Computed values

1. gas-phase reaction CF3I → CF2I + F: PBE0-D3(BJ) enthalpy of bond dissociation at 298 K 484.0 kJ mol⁻¹, entropy of reaction at 298 K and 1 bar 159 J/(mol K)
2. bare Ru(0001), reaction RuCp2 → C10H9Ru* + H* (by C-H scission; RuCp2 = bis(cyclopentadienyl)ruthenium) at a full inhibitor layer of butylphosphonic acid (bound by BuPO3H2 → PC4H10O3* + ½ H2; 5.7 per nm²), 1.57 nm² cell, gas at 10 Pa: transition-state theory on optB88-vdW//r2SCAN+rVV10 (remark: not checked against measurements; a structure isn't fully relaxed; an inhibitor lifts off the surface, over an unknown barrier; from a constrained structure, not a true saddle; includes a rearrangement of the surface; the final products' energy is unknown; the inhibitors move aside, over an unknown barrier; the reference layer relaxed to a lower form; with estimated vibrations) log10(r_net / s⁻¹) per site at 150 °C, competing reactions neglected -51.5, log10(r_net / s⁻¹) per site at 250 °C, competing reactions neglected -41.7, log10(r_net / s⁻¹) per site at 350 °C, competing reactions neglected -35.1
3. Hf₀.₅Zr₀.₅O₂ in the tetragonal P42/nmc phase with 6.25% aluminum and 3.12% tungsten substitution on the cation sublattice, zero stress, one Zr₁₅Hf₁₄Al₂WO₆₄ special quasirandom structure (SQS): r2SCAN+rVV10 (remark: the tetragonal cell is distorted, and is tetragonal only on average) mean Al charge state from Bader partitioning, positive for electron loss 2.59 e, mean Hf charge state from Bader partitioning, positive for electron loss 2.74 e, mean Zr charge state from Bader partitioning, positive for electron loss 2.69 e, mean W charge state from Bader partitioning, positive for electron loss 3.15 e, mean O charge state from Bader partitioning, positive for electron loss -1.36 e
4. SrTiO₃ (amorphous), reaction Sr-O + H2O → Sr-OH + H-O of one molecule with one Sr-O bond, for one 2.63 Å bond chosen for a low-energy transition state, attacked Sr bonded to 7 O, leaving O bonded to 1 Ti and 3 Sr at 90°, 118° and 145° to that bond: r2SCAN+rVV10 (remark: this method missed its lab check on reaction energies; a learned potential made the glass; other bonds change too; the search is unsure in glasses with a metal; the attacked bond doesn't fully break) product-state energy with the free molecule plus empty glass as the zero of energy (negative = more stable) -1.16 eV
5. HF-assisted hydrolysis of the Si–O bond in the SiO₂ cluster model Si(OH)F₂-OSiH₃ in aqueous solution, plus 3 explicit H2O, etchant conc. 1 M, proceeding associatively: PBE0-D3(BJ)/SMD//B3LYP-D4 (remark: this method missed its lab check) ΔG(INT3, adduct) vs. separated reactants at 25 °C 51.3 kJ mol⁻¹, TS4 Gibbs energy ΔG referenced to the separate reactants at 25 °C (Si–O bond rupture) 53.4 kJ mol⁻¹, relative free energy of the product complex (PC) at 25 °C, with the sum of the isolated reactants set to zero 24.7 kJ mol⁻¹
6. amorphous W₆₅O₃₅ (a-W₆₅O₃₅), melt-and-quench method: DFT (PBEsol) (remark: its elements have begun to separate, so it may depend on the cell's size; not fully relaxed; a learned potential made the glass) typical O–O nearest-neighbor distance 2.47 angstrom, representative nearest-W distance for O atoms 2.00 angstrom, typical W–W nearest-neighbor distance 2.60 angstrom
7. AlEt3 adsorbed on bare monoclinic ZrO2(-111), associative (non-dissociative) adsorption at 0.75 nm⁻²: r2SCAN+rVV10 shortest C-Zr bond length between adsorbate and surface 2.68 angstrom, shortest Al-O bond length between adsorbate and surface 1.79 angstrom, maximum change in Al–C bond length upon adsorption 0.135 angstrom, maximum change in C–H bond length upon adsorption 0.010 angstrom
8. vacuum-separated Hf₀.₅Zr₀.₅O₂ (101) slab containing 8 cation planes and constructed from the tetragonal structure (space group P42/nmc), indexed with a = 3.6 Å, b = 3.6 Å, c = 5.2 Å, alternating Hf/Zr layers, coverage of 4 H₂O per 45 Å² surface cell on each side: r2SCAN+rVV10 (remark: this method missed its lab check) surface energy σ (mean of both faces, relative to the crystal and free H2O at 0 K) -0.29 J/m2, reaction energy per H₂O taken up by the bare film (negative if exothermic) -1.264 eV